Simulation summary

When CrMnAs (Cu2Sb type, P4/nmm) is measured, the ordered moment is 3.14 μB (for Mn, M(II) site, mainly Mn). According to PBEsol, CrMnAs (P4/nmm) (remark: doubtful) has a density of states within about 0.2 eV of the Fermi level of 1.088 states/eV per atom, a spin polarisation near the Fermi level of -0.39 %, a largest spin moment on one atom of 2.522 μB, a magnetocrystalline anisotropy (positive for an easy axis) of -0.054 meV/atom, a magnetocrystalline anisotropy per volume (positive for an easy axis) of -0.668 MJ/m³ and an orbital moment of the most magnetic element of 0.018 μB.
According to r²SCAN, Zn2EuSb2 (P-3m1) has a density of states within about 0.2 eV of the Fermi level of 0.526 states/eV per atom, a spin polarisation near the Fermi level of 93.86 % and a largest spin moment on one atom of 6.553 μB.